Simulation summary

tetragonal BaPbCu2F8 (I422, tetragonal) by r²SCAN shifted to the HSE06 gap → long-wavelength index of refraction 1.58, high-frequency dielectric constant 2.50, index of refraction at 589 nm 1.60, long-wavelength refractive-index anisotropy 0.022, refractive-index anisotropy at 589 nm 0.025, Abbe number V_d 53